formula & symmetry & theory & result \\
\hline
Ca2FeNi3Ge4 & P-4m2 & DFT-r2SCAN & Ni–Ge nearest-neighbor distance 2.38 angstrom; Fe–Ge nearest-neighbor distance 2.42 angstrom; Ca–Ni nearest-neighbor distance 3.10 angstrom \\
Sc10Ge3As3 & No. 189 & DFT-r2SCAN & Sc–As nearest-neighbor distance 2.69 angstrom; Sc–Ge nearest-neighbor distance 2.70 angstrom \\